With r²SCAN-D4//ωB97X-D3(BJ), we obtain for the pre-reaction complex of the gas-phase protolysis In(CH3O)(CH3)2 + CH3OH → In(CH3O)2(CH3) + CH4 (singlet) (remark: not checked against measurements) an enthalpy at 298 K relative to the separated reactants of -69.5 kJ/mol.
Calculations on the product complex of the gas-phase protolysis Ta((CH3)3CN)(N(CH3)2)3 + HCOOH → Ta((CH3)3CN)(N(CH3)2)2(HCOO) + HN(CH3)2 (singlet) with r²SCAN-D4//ωB97X-D3(BJ) (remark: not checked against measurements) yield an enthalpy at 298 K relative to the separated reactants of -159.6 kJ/mol.